Calculations on a neutral Pt vacancy (site 1 of 4) in Pt2Cu3 [Pm] (30-atom cell, Cu-rich) with r2SCAN+rVV10 yield an E_f of 1.4 eV. With LDA, we obtain for a neutral Si interstitial in Zr3TiWSi3 [P-6c2] (32-atom cell, from the pure elements) (remark: doubtful: it includes the strain energy of another functional's geometry) an E_f of -0.5 eV. With HSE06, we obtain for neutral antisite gallium on the arsenic sublattice (next to 3 B) in triclinic InGaB₂As₄ [P1] (32-atom cell, from the pure elements) (remark: doubtful: it includes the strain energy of another functional's geometry) an E_f of 1.8 eV. With r2SCAN+SOC, we obtain for neutral antisite silver on the gold sublattice (next to 4 Ag and 8 Au) in tetragonal Au₂Ag [I4₁/amd] (24-atom cell, Au-rich) (remark: doubtful: it includes the strain energy of another functional's geometry) an E_f of 0.1 eV. Calculations on a neutral vacant bismuth site (site 2 of 2) in monoclinic LiAgBi₂Se₄ [P2/m] (32-atom cell, from the pure elements) with r2SCAN+SOC (remark: doubtful: it includes the strain energy of another functional's geometry) yield an E_f of 2.2 eV. Calculations on a neutral vacant mercury site in rhombohedral CdHgSeTe [R3m] (28-atom cell, from the pure elements) with r2SCAN+rVV10 (remark: doubtful: it includes the strain energy of another functional's geometry) yield an E_f of 2.2 eV. Calculations on a neutral Te vacancy (site 1 of 2) in In2Ga2Se3Te [P3m1] (48-atom cell, from the pure elements) with rVV10 yield an E_f of 2.1 eV. With AM05, we obtain for neutral antisite nickel on the aluminum sublattice (next to 10 Al and 2 Ni) in orthorhombic nickel trialuminide (NiAl₃) [Pmmm] (32-atom cell, Ni-rich) (remark: doubtful: it includes the strain energy of another functional's geometry) an E_f of -1.6 eV. With r2SCAN, we obtain for neutral antisite vanadium on the nickel sublattice in rhombohedral V₂CoNiSi₂ [R3̄m] (24-atom cell, from the pure elements) (remark: doubtful) an E_f of 1.2 eV. With HSE06, we obtain for a neutral vacant gallium site in tetragonal Sc₂Rh₄ZnGa [P4/mmm] (32-atom cell, from the pure elements) (remark: doubtful: it includes the strain energy of another functional's geometry) an E_f of 4.5 eV. With optPBE-vdW, we obtain for a neutral vacant gallium site (site 3 of 3) in orthorhombic In₄Ga₃Sb₇ [Imm2] (28-atom cell, from the pure elements) (remark: doubtful: it includes the strain energy of another functional's geometry) an E_f of 1.7 eV. With TM, we obtain for the neutral hydrogen interstitial in hexagonal Y₃InO [P6₃/mmc] (30-atom cell, from the pure elements) (remark: doubtful: it includes the strain energy of another functional's geometry) an E_f of -0.9 eV. With r2SCAN+SOC, we obtain for a neutral vacant gallium site (site 2 of 2) in orthorhombic InGa₃N₂As₂ [Cmm2] (32-atom cell, from the pure elements) (remark: doubtful: it includes the strain energy of another functional's geometry) an E_f of 1.1 eV. Calculations on a neutral S-on-Se antisite (site 1 of 5) in Ta2Mo2S3Se5 [P3m1] (48-atom cell, from the pure elements) with optB88-vdW (remark: doubtful: it includes the strain energy of another functional's geometry) yield an E_f of -0.7 eV. With r2SCAN+SOC, we obtain for a neutral vacant tellurium site in orthorhombic Cu₂GeSeTe₂ [Cmc2₁] (36-atom cell, from the pure elements) (remark: doubtful: it includes the strain energy of another functional's geometry) an E_f of 1.3 eV. Calculations on a neutral vacant zirconium site (14-fold site) in tetragonal Zr₃Pd₅ [P4/mmm] (32-atom cell, Zr-rich) with HSE06 (remark: doubtful: it includes the strain energy of another functional's geometry) yield an E_f of 3.2 eV. Calculations on a neutral vacant sodium site (6-fold site) in trigonal CsNa₂Bi [P3̄m1] (32-atom cell, from the pure elements) with PET-OMat-S (machine-learned potential) yield an E_f of 1.0 eV. Calculations on a neutral H interstitial in HfWRuC [P-6m2] (32-atom cell, from the pure elements) with PET-MAD-S 1.6 (machine-learned potential) yield an E_f of -0.3 eV. Calculations on a neutral P vacancy (site 1 of 4) in InAl4P4Sb [R3m] (40-atom cell, from the pure elements) with SevenNet-l3i5 (machine-learned potential) yield an E_f of 1.9 eV. With SevenNet-l3i5 (machine-learned potential), we obtain for a neutral Y-on-Mn antisite in BaYMnS4 [P21/m] (28-atom cell, from the pure elements) an E_f of -2.1 eV. Calculations on a neutral vacant silver site in tetragonal La₂AgAl₇ [P4mm] (40-atom cell, from the pure elements) with rev-vdW-DF2 (remark: doubtful: it includes the strain energy of another functional's geometry) yield an E_f of 1.1 eV. With optB88-vdW, we obtain for a neutral Mg-on-Ga antisite in MgPd5Ga2 [I4/mmm] (32-atom cell, from the pure elements) (remark: doubtful: it includes the strain energy of another functional's geometry) an E_f of -0.2 eV. With r2SCAN, we obtain for the neutral lithium interstitial in triclinic MgPb₆S₇ [P1̄] (28-atom cell, from the pure elements) an E_f of -0.1 eV. With MS-PBEl, we obtain for a neutral vacant tellurium site (site 2 of 4) in triclinic HfZr₂NbTe₈ [P1̄] (24-atom cell, from the pure elements) (remark: doubtful: it includes the strain energy of another functional's geometry) an E_f of 2.3 eV.